{"formula": "Cr3B4", "sg": "Immm", "xc": "MACE-MPA-0 (machine-learned potential)", "formation enthalpy [eV atom⁻¹]": -0.5, "experiment": "formation enthalpy -281.2 kJ/mol (orthorhombic, 298 K)"}
{"formula": "Zn4Cd4S4Se3Te", "sg": "Pm", "xc": "r2SCAN+D4", "cell volume per atom [A^3/atom]": 24}
{"formula": "CdAlInTe4", "sg": "I-4", "xc": "PBE", "maximum phonon frequency at Γ (simulation cell) [cm⁻¹]": 306.8, "ΔH_mix relative to CdIn2Te4 (I-4) and CdAl2Te4 (I-4) [meV atom⁻¹]": -1.796, "hole effective mass (harmonic mean over directions) [m_e]": 0.270, "Voigt–Reuss–Hill shear modulus [GPa]": 14.11, "Young's modulus (Voigt–Reuss–Hill average) [GPa]": 35.10, "C11 [GPa]": 34.44}
{"formula": "TaNbS4", "case": "sheet", "xc": "PBEsol", "average in-plane Young's modulus Y_2D [N/m]": 101.4}